Calculated properties

- Al₂O₈Si₂Yb (space group P-3c1): r2SCAN mean atoms-in-molecules (AIM) charge on Yb 1.70 e, mean atoms-in-molecules (AIM) charge on Al 2.58 e, mean atoms-in-molecules (AIM) charge on Si 3.33 e, mean atoms-in-molecules (AIM) charge on O -1.69 e